DFT results

According to DD-PBE0 on HSE06 geometries, the Hf-Ga pair (HfZr–GaZr) in monoclinic zirconia [P2₁/c, No. 14] (charge 0, spin 1/2, about C1 symmetry, nucleus: Zr with 7 O at 2.03 to 2.28 Å, 2.28 Å from the atom with the most spin) (remark: a lower, rearranged state exists; the isotropic part is numerically unsure by about 3 MHz; the isotropic part lacks core polarization) has an a_iso(⁹¹Zr) of 9.21 MHz.
At the PBEsol on HSE06 geometries level, the Sc-Al pair (ScHf–AlHf) in ordered Hf₀.₅Zr₀.₅O₂ [Pc, No. 7] (polar orthorhombic phase, Hf and Zr in alternate (001) planes, charge -1, spin 1/2, about C1 symmetry, nucleus: Zr with 7 O at 2.02 to 2.33 Å, 2.33 Å from the atom with the most spin) (remark: this charge is never the stable one; the isotropic part is numerically unsure by about 3 MHz; the isotropic part lacks core polarization) shows an a_iso(⁹¹Zr) of 3.33 MHz.